Computed values

Sn at the Ir(111)/TiN(111) coincidence interface with N-terminated TiN, solute coverage 1 atom per 1.02 nm², 16:13 coincidence cell, 13.9° rotation, TiN strained 0.8% and 0.8%
functional: r2SCAN meta-GGA
remark: not checked against measurements; an idealized interface, with no sites tried inside the TiN
ΔE_seg (free surface) for a solute moving from a bulk Ir substitutional site onto the Ir fracture surface, negative if bound: -2.83 eV

W segregant at the N-terminated Ir(111)/WC-type TaN(0001) coincidence interface, solute coverage 1 atom per 1.02 nm², 16:13 coincidence cell, 13.9° rotation, TaN strained 2.7% and 2.7%
functional: r2SCAN meta-GGA
remark: not checked against measurements; an idealized interface, with no sites tried inside the TaN; the fracture surfaces are metastable
ΔE_seg (free surface) for a solute moving from a bulk Ir substitutional site onto the Ir fracture surface, negative if bound: -0.35 eV

Ta segregant at the coincidence interface between Ir(111) and β-Si3N4(0001), solute coverage 1 atom per 1.60 nm², 25:3 coincidence cell, 30° rotation, Si3N4 strained 3.2% and 3.2%
functional: r2SCAN meta-GGA
remark: not checked against measurements; an idealized interface, with no sites tried inside the Si3N4; the fracture surfaces are metastable
ΔE_seg (free surface) for a solute moving from a bulk Ir substitutional site onto the Ir fracture surface, negative if bound: -0.39 eV